compound; symmetry; method; remark; enthalpy of mixing ΔH_mix from the Cmmm end members VCo5 and NbCo5 [meV per atom]
NbVCo10; C2/m; r2SCAN+rVV10; doubtful: it includes the strain energy of another functional's geometry; 10.24